Simulation summary

B interstitial at the Σ11 (113)/[1-10] symmetric tilt GB in CoSi2 (fluorite structure), one solute atom per 0.94 nm²
functional: PBEsol
remark: not checked against measurements
ΔE_seg for the preferred segregation site, vs an interstitial site in bulk CoSi2 (<0 = bound): -1.51 eV